DFT results

Compound, Space group, Functional, Result
NaYSnTe3, Imm2, r²SCAN+rVV10, B0 38 GPa
GaInPtCa2As3, "P-6m2, no. 187", r²SCAN+rVV10, crystallographic density Dx 6.01 g/cm³; energy above the lowest-energy combination of other phases 84 meV per atom; E_coh 4.05 eV per atom; total DOS at the Fermi energy 0.28 per eV per atom
FeGeS, Pmn21, r2SCAN, B0 142 GPa
V3Bi2Cs3O12, "P63, no. 173", r2SCAN, shear elastic modulus 14 GPa; Young's modulus E 34 GPa